Q: What does HSE06 on r2SCAN geometries give for an O atom (bonded to 2 In and 1 Zn at 1.91 to 2.13 Å) in reduced-density amorphous InGaZnO<sub>4</sub> (ρ = 5.24 g cm⁻³) (non-defective cell, melt-quench realization 8) (remark: such values missed their lab check; a learned potential made the glass)?
A: The ¹⁷O quadrupolar coupling constant C_Q is 2.75 MHz.